Computed values

Crystal, Space group, System, Method, Remark, Result
Br6 Ge1 Rb1 Sc1, #149, "point defect Cd_Sc, 1 in 6", r²SCAN, -, net μ_spin per cell 1 μ_B; maximum local spin moment 0.070 μ_B
Ir2 Rh1(001) slab, #71, 16.2 Å film, LDA, doubtful: it includes the strain energy of another functional's geometry, surface energy σ 4.01 J m⁻²
LiMgH3, R-3, "Zn substituting for Li, 1 in 8", r²SCAN, -, a 4.995 Å; lattice constant c 13.38 Å; average of the 6 shortest interatomic distances from the doping site 2.054 Å; change in average atomic volume 1.474 %
Al5 As1 P1 Sb3(100) slab, #44, 8.4 Å film, r²SCAN, -, E_vac − E_CBM 4.11 eV
Ge2 In3 Ru1 Y3(101̄0) slab, #189, 18.8 Å film, r²SCAN, -, mean nearest-neighbour distance 2.843 Å; vertical distance between the film's topmost and bottommost nuclei 17.40 Å; shortest interatomic distance d_min 2.771 Å
Ga2 Mn5 Zn1(100) slab, #139, 5.6 Å film, PBEsol, doubtful, work function 4.49 eV
C5 Ti3 V2, -, "slab cut parallel to the (010) plane, about 8 Å thick, with Cr for the outermost Ti", MVS, doubtful, maximum local spin moment 1.648 μ_B
Hf2 Mo1 Pd1, #123, -, PET-OMat-S (machine-learned potential), -, VRH shear modulus G 50.95 GPa; VRH Young's modulus 137.3 GPa; stiffness matrix element C11 221.5 GPa; stiffness matrix element C12 131.3 GPa; stiffness matrix element C13 103.8 GPa; stiffness matrix element C33 228.8 GPa
Cu2InSe2S, Cc, "(010) surface, 11.7 Å film", PBEsol, -, work function 5.44 eV
Ba1 Ca3 Ge2, #26, -, HSE06, -, a 4.982 Å; length of lattice vector b 9.160 Å; lattice constant c 8.196 Å; ρ 3.577 g/cm3; mean nearest-neighbour distance 3.103 Å; shortest interatomic distance d_min 2.993 Å
Hf6 N5, #12, -, r²SCAN, -, ΔHf -1.74 eV/atom
wolframite-type ScTaO4, P2/c, -, r2SCAN+rVV10, -, calculated widest gap in the density of states around EF 4.689 eV; calculated E_gap (HOMO-LUMO) 4.689 eV
Al4 Ir1 Ni1 Rh2, #166, "point defect Ni_Ir⁰, 32-atom cell, from the pure elements", vdW-DF-cx, doubtful: it includes the strain energy of another functional's geometry, E_f 0.67 eV
Cd1 F6 Li1 Rb2, #225, -, SevenNet-0 (machine-learned potential), -, VRH shear modulus G 13.34 GPa; VRH Young's modulus 35.87 GPa; stiffness matrix element C11 50.15 GPa; stiffness matrix element C12 32.62 GPa; stiffness matrix element C44 17.67 GPa; νH 0.345
Cu6NbWTe8, P-4m2, "neutral Cu vacancy (site 2 of 3), 32-atom cell, from the pure elements", r²SCAN, -, E_f -0.13 eV
Ga4 In2 Se1 Te5, #8, "2D form, 1 layer", rVV10, doubtful, E_vac − E_CBM 3.98 eV